Simulation summary

| Crystal | Symmetry | Theory | Average bond length from Sr to its 17 closest atoms [Å] |
|---|---|---|---|
| Sr2Pd6Ga | C2/m | r²SCAN | 3.362 |